We ran DFT (PBEsol) on CrSnS2 (space group R-3m) (remark: not the ground state) and found that its DOS within ~0.2 eV of EF is 0.475 states/eV per atom, its Fermi-surface average of vF is 4.229 10⁵ m/s, its spin polarization near the Fermi level is 71.67 %, its Hill shear modulus is 21.22 GPa, its Hill Young's modulus EH is 57.76 GPa and its elastic modulus C11 is 102.7 GPa.

When HfTaZnGa (space group I-4m2) is calculated with PET-OMAD-S (machine-learned potential), the K0 is 141 GPa.

When 2H-GaAs (shear strain of +2.25% between the [0001] and [11-20] directions) is calculated with HISS, the calculated smallest valence-to-conduction band gap at the same k-point is 1.749 eV, the strain energy per atom is 1.536 meV atom⁻¹ and the τ_shear is 0.975 GPa. In the lab, unstrained GaAs (F-43m) shows a band gap of 1.5 eV (0 K).

When LiAlO2 (space group #156) is calculated with RPA@r2SCAN (remark: doubtful: it includes the strain energy of another functional's geometry), the E_form is -3.00 eV/atom. As measured, LiAlO2 (γ, P41212) has a formation enthalpy of -1188.7 kJ/mol (298.15 K, solution calorimetry).

When CaZnSi (space group P4/nmm) is calculated with DFT (PBEsol), the average volume per atom is 19.8 Å³/atom.

We ran BEEF-vdW on Na3Tl2Br5 (space group #12) and found that its E_form is -1.46 eV/atom.

We ran DFT (PBEsol) on NaHgBiBr3Cl3 (space group #1) and found that its average volume per atom is 32.4 Å³/atom.

When HfZr5Rh4Cu2 (space group #107) is calculated with DFT-LDA, the DOS within ~0.4 eV of EF is 0.865 states/eV per atom.